{"compound": "[Sc(C6H6O7)(H2O)4]+ in aqueous media", "system": "distorted pentagonal bipyramidal, singlet, ligand bound by 1 alcohol OH and 2 carboxyl O, protonated at carboxyl O and coordinated alcohol O; ligand, in any protonation state: citrate", "method": "B3LYP-D4/C-PCM with no outer waters", "shortest Sc–O(carboxyl) bond length [angstrom]": 2.036, "longest bond distance between Sc and a carboxyl O of the ligand [angstrom]": 2.125, "Sc–OH bond length to the ligand's alcohol group [angstrom]": 2.243, "shortest Sc–Ow bond distance [angstrom]": 2.203, "maximum Sc–O distance to coordinated water [angstrom]": 2.231}